- Al2InKCl8 (R-3): r²SCAN+rVV10 shifted to the HSE06 gap onset of direct absorption at 1 per μm 5.21 eV, computed onset above band gap 0.04 eV, onset of direct absorption at 10 per μm 5.54 eV, direct absorption at 589 nm 0.00 per μm, efficiency of an ideal solar cell 0.5 μm thick by direct absorption 0.0 %
- Mn2DyO5 (Pbam): r²SCAN+U shifted to the HSE06 gap (remark: 4f levels left out) onset of direct absorption at 1 per μm 3.39 eV, computed onset above band gap 0.32 eV, onset of direct absorption at 10 per μm 3.70 eV, direct absorption at 589 nm 0.00 per μm, efficiency of an ideal solar cell 0.5 μm thick by direct absorption 2.1 %
- strontium gallate (P2_1/c): r²SCAN shifted to the HSE06 gap onset of direct absorption at 1 per μm 4.97 eV, computed onset above band gap 0.03 eV, onset of direct absorption at 10 per μm 5.53 eV, direct absorption at 589 nm 0.00 per μm, efficiency of an ideal solar cell 0.5 μm thick by direct absorption 0.0 %
- Cu2La2O2SeS (P4mm): r²SCAN shifted to the HSE06 gap onset of direct absorption at 1 per μm 2.91 eV, computed onset above band gap 0.12 eV, onset of direct absorption at 10 per μm 3.47 eV, direct absorption at 589 nm 0.00 per μm, efficiency of an ideal solar cell 0.5 μm thick by direct absorption 5.7 %
- GaNaCl3 (P2_1/c): r²SCAN+rVV10 shifted to the HSE06 gap onset of direct absorption at 1 per μm 5.25 eV, computed onset above band gap 0.00 eV, onset of direct absorption at 10 per μm 5.31 eV, direct absorption at 589 nm 0.00 per μm, efficiency of an ideal solar cell 0.5 μm thick by direct absorption 0.0 %
- TiZrCa2O6 (P2_1/c): r²SCAN shifted to the HSE06 gap onset of direct absorption at 1 per μm 4.66 eV, computed onset above band gap 0.08 eV, onset of direct absorption at 10 per μm 4.85 eV, direct absorption at 589 nm 0.00 per μm, efficiency of an ideal solar cell 0.5 μm thick by direct absorption 0.0 %
- MgLi4TeO6 (C2): r²SCAN shifted to the HSE06 gap onset of direct absorption at 1 per μm 5.70 eV, computed onset above band gap 0.31 eV, onset of direct absorption at 10 per μm 6.08 eV, direct absorption at 589 nm 0.00 per μm, efficiency of an ideal solar cell 0.5 μm thick by direct absorption 0.0 %
- SnAg2F6 (P4_2/mnm): r²SCAN shifted to the HSE06 gap onset of direct absorption at 1 per μm 3.80 eV, computed onset above band gap 0.56 eV, onset of direct absorption at 10 per μm 5.70 eV, direct absorption at 589 nm 0.00 per μm, efficiency of an ideal solar cell 0.5 μm thick by direct absorption 0.5 %
- Na2VPN4 (I-4): r²SCAN shifted to the HSE06 gap onset of direct absorption at 1 per μm 3.19 eV, computed onset above band gap 0.06 eV, onset of direct absorption at 10 per μm 3.41 eV, direct absorption at 589 nm 0.00 per μm, efficiency of an ideal solar cell 0.5 μm thick by direct absorption 2.8 %
- C12H13NO3 (P2_1): r²SCAN+rVV10 shifted to the HSE06 gap onset of direct absorption at 1 per μm 4.81 eV, computed onset above band gap 0.01 eV, onset of direct absorption at 10 per μm 4.81 eV, direct absorption at 589 nm 0.00 per μm, efficiency of an ideal solar cell 0.5 μm thick by direct absorption 0.0 %
- barium orthosilicate (Pnma): r²SCAN shifted to the HSE06 gap onset of direct absorption at 1 per μm 5.11 eV, computed onset above band gap 0.56 eV, onset of direct absorption at 10 per μm 6.66 eV, direct absorption at 589 nm 0.00 per μm, efficiency of an ideal solar cell 0.5 μm thick by direct absorption 0.0 %
- C12H14N2O5 (P-1): r²SCAN+rVV10 shifted to the HSE06 gap onset of direct absorption at 1 per μm 3.73 eV, computed onset above band gap 0.18 eV, onset of direct absorption at 10 per μm 3.94 eV, direct absorption at 589 nm 0.00 per μm, efficiency of an ideal solar cell 0.5 μm thick by direct absorption 0.5 %
- Ce2LaRb3S6 (C2/m): r²SCAN+rVV10 shifted to the HSE06 gap onset of direct absorption at 1 per μm 3.05 eV, computed onset above band gap 0.06 eV, onset of direct absorption at 10 per μm 5.39 eV, direct absorption at 589 nm 0.00 per μm, efficiency of an ideal solar cell 0.5 μm thick by direct absorption 3.3 %
- triclinic W2La2O9: r²SCAN shifted to the HSE06 gap onset of direct absorption at 1 per μm 4.73 eV, computed onset above band gap 0.23 eV, onset of direct absorption at 10 per μm 5.09 eV, direct absorption at 589 nm 0.00 per μm, efficiency of an ideal solar cell 0.5 μm thick by direct absorption 0.0 %
- Ca5PoSe4 (I4/m): r²SCAN+rVV10 shifted to the HSE06 gap onset of direct absorption at 1 per μm 3.32 eV, computed onset above band gap 0.64 eV, onset of direct absorption at 10 per μm 3.84 eV, direct absorption at 589 nm 0.00 per μm, efficiency of an ideal solar cell 0.5 μm thick by direct absorption 2.0 %
- CsCmMo2O8 (Pccm): r²SCAN shifted to the HSE06 gap onset of direct absorption at 1 per μm 4.95 eV, computed onset above band gap 0.01 eV, onset of direct absorption at 10 per μm 5.07 eV, direct absorption at 589 nm 0.00 per μm, efficiency of an ideal solar cell 0.5 μm thick by direct absorption 0.0 %
- PdNiLi4O6 (C2): r²SCAN+U shifted to the HSE06 gap onset of direct absorption at 1 per μm 3.00 eV, computed onset above band gap 0.29 eV, onset of direct absorption at 10 per μm 3.10 eV, direct absorption at 589 nm 0.00 per μm, efficiency of an ideal solar cell 0.5 μm thick by direct absorption 4.0 %
- diborane (P2_1/c): r²SCAN+rVV10 shifted to the HSE06 gap onset of direct absorption at 1 per μm 6.95 eV, computed onset above band gap 0.15 eV, onset of direct absorption at 10 per μm 7.24 eV, direct absorption at 589 nm 0.00 per μm, efficiency of an ideal solar cell 0.5 μm thick by direct absorption 0.0 %
- C16H14CdN4O2Se2 (P2_1/c): r²SCAN+rVV10 shifted to the HSE06 gap onset of direct absorption at 1 per μm 3.59 eV, computed onset above band gap 0.16 eV, onset of direct absorption at 10 per μm 4.91 eV, direct absorption at 589 nm 0.00 per μm, efficiency of an ideal solar cell 0.5 μm thick by direct absorption 0.9 %
- Th(SO4)2·9H2O (P2_1/m): r²SCAN+rVV10 shifted to the HSE06 gap onset of direct absorption at 1 per μm 7.50 eV, computed onset above band gap 0.05 eV, onset of direct absorption at 10 per μm 7.64 eV, direct absorption at 589 nm 0.00 per μm, efficiency of an ideal solar cell 0.5 μm thick by direct absorption 0.0 %
- C15H11Cl2NOS (P-1): r²SCAN+rVV10 shifted to the HSE06 gap onset of direct absorption at 1 per μm 4.43 eV, computed onset above band gap 0.04 eV, onset of direct absorption at 10 per μm 4.63 eV, direct absorption at 589 nm 0.00 per μm, efficiency of an ideal solar cell 0.5 μm thick by direct absorption 0.0 %
- NiBiRbCl6 (P312): r²SCAN+U+rVV10 shifted to the HSE06 gap onset of direct absorption at 1 per μm 4.79 eV, computed onset above band gap 0.73 eV, onset of direct absorption at 10 per μm 4.94 eV, direct absorption at 589 nm 0.00 per μm, efficiency of an ideal solar cell 0.5 μm thick by direct absorption 0.0 %
- HfGe2O6 (C2/c): r²SCAN shifted to the HSE06 gap onset of direct absorption at 1 per μm 6.30 eV, computed onset above band gap 0.34 eV, onset of direct absorption at 10 per μm 6.72 eV, direct absorption at 589 nm 0.00 per μm, efficiency of an ideal solar cell 0.5 μm thick by direct absorption 0.0 %
- Co2CuBaF8 (P-1): r²SCAN+U shifted to the HSE06 gap onset of direct absorption at 1 per μm 3.78 eV, computed onset above band gap 0.32 eV, onset of direct absorption at 10 per μm 4.70 eV, direct absorption at 589 nm 0.00 per μm, efficiency of an ideal solar cell 0.5 μm thick by direct absorption 0.3 %
- Ag2CuFeF7 (C2/c): r²SCAN+U shifted to the HSE06 gap onset of direct absorption at 1 per μm 3.11 eV, computed onset above band gap 0.02 eV, onset of direct absorption at 10 per μm 3.22 eV, direct absorption at 589 nm 0.00 per μm, efficiency of an ideal solar cell 0.5 μm thick by direct absorption 3.4 %
- AlMnSm3S7 (P6_3): r²SCAN shifted to the HSE06 gap (remark: 4f levels left out) onset of direct absorption at 1 per μm 2.96 eV, computed onset above band gap 0.12 eV, onset of direct absorption at 10 per μm 3.51 eV, direct absorption at 589 nm 0.00 per μm, efficiency of an ideal solar cell 0.5 μm thick by direct absorption 4.9 %
- Na3CO3Cl (R-3c): r²SCAN shifted to the HSE06 gap onset of direct absorption at 1 per μm 7.23 eV, computed onset above band gap 1.17 eV, onset of direct absorption at 10 per μm 8.06 eV, direct absorption at 589 nm 0.00 per μm, efficiency of an ideal solar cell 0.5 μm thick by direct absorption 0.0 %
- SrRa3Se4 (Cmmm): r²SCAN+rVV10 shifted to the HSE06 gap onset of direct absorption at 1 per μm 3.05 eV, computed onset above band gap 0.09 eV, onset of direct absorption at 10 per μm 3.54 eV, direct absorption at 589 nm 0.00 per μm, efficiency of an ideal solar cell 0.5 μm thick by direct absorption 4.0 %
- C6H12N2O8S2 (P-1): r²SCAN+rVV10 shifted to the HSE06 gap onset of direct absorption at 1 per μm 5.54 eV, computed onset above band gap 0.07 eV, onset of direct absorption at 10 per μm 5.74 eV, direct absorption at 589 nm 0.00 per μm, efficiency of an ideal solar cell 0.5 μm thick by direct absorption 0.0 %
- BiLi3I6 (C2): r²SCAN+rVV10 shifted to the HSE06 gap onset of direct absorption at 1 per μm 3.44 eV, computed onset above band gap 0.15 eV, onset of direct absorption at 10 per μm 3.58 eV, direct absorption at 589 nm 0.00 per μm, efficiency of an ideal solar cell 0.5 μm thick by direct absorption 1.4 %
- C6H4CdN6O8Pb2 (C2/c): r²SCAN+rVV10 shifted to the HSE06 gap onset of direct absorption at 1 per μm 5.25 eV, computed onset above band gap 0.15 eV, onset of direct absorption at 10 per μm 5.58 eV, direct absorption at 589 nm 0.00 per μm, efficiency of an ideal solar cell 0.5 μm thick by direct absorption 0.0 %
- ZrBaBr6 (C2/m): r²SCAN+rVV10 shifted to the HSE06 gap onset of direct absorption at 1 per μm 3.81 eV, computed onset above band gap 0.28 eV, onset of direct absorption at 10 per μm 3.99 eV, direct absorption at 589 nm 0.00 per μm, efficiency of an ideal solar cell 0.5 μm thick by direct absorption 0.3 %